- LiCoS₂ in #164, carriers: holes: a thermal average over PBEsol's bands (fitted to HSE06's) hole conductivity effective mass (HSE06 bands) 0.359 m_e
- LuHSe in P-6m2, carriers: holes: a thermal average over PBEsol's bands (fitted to HSE06's) hole conductivity effective mass (HSE06 bands) 0.236 m_e
- CaO, carriers: holes: a thermal average over PBEsol's bands (fitted to HSE06's, with spin-orbit coupling) hole conductivity effective mass (HSE06 bands) 1.590 m_e
- KLiTe in #129, carriers: holes: a thermal average over PBEsol's bands (fitted to HSE06's, with spin-orbit coupling) hole conductivity effective mass (HSE06 bands) 0.891 m_e
- cubic perovskite RbMgH₃, carriers: holes: a thermal average over PBEsol's bands (fitted to HSE06's) hole conductivity effective mass (HSE06 bands) 0.686 m_e
- WB₂Se₂S₂ in #156, carriers: holes: a thermal average over PBEsol's bands (fitted to HSE06's, with spin-orbit coupling) hole conductivity effective mass (HSE06 bands) 0.679 m_e
- CsMgH₃ in #166, carriers: holes: a thermal average over PBEsol's bands (fitted to HSE06's) hole conductivity effective mass (HSE06 bands) 1.186 m_e
- GaP, carriers: holes: a thermal average over PBEsol's bands (fitted to HSE06's, with spin-orbit coupling) hole conductivity effective mass (HSE06 bands) 0.494 m_e
- CaZn₂AsP in #156, carriers: holes: a thermal average over PBEsol's bands (fitted to HSE06's, with spin-orbit coupling) hole conductivity effective mass (HSE06 bands) 0.340 m_e
- CsAuS in #63, carriers: holes: a thermal average over PBEsol's bands (fitted to HSE06's, with spin-orbit coupling) hole conductivity effective mass (HSE06 bands) 1.095 m_e
- rock-salt NaH, carriers: holes: a thermal average over PBEsol's bands (fitted to HSE06's) hole conductivity effective mass (HSE06 bands) 1.425 m_e
- SrZn₂P₂ in #164, carriers: both: a thermal average over PBEsol's bands (fitted to HSE06's, with spin-orbit coupling) hole conductivity effective mass (HSE06 bands) 0.419 m_e